## Ag₂CuSn (P2₁/m), +0.5% uniaxial strain along [001]
PBEsol results
longest distance from Cu to its first shell of neighbours: 3.041 Å
mean transverse strain: -0.205 %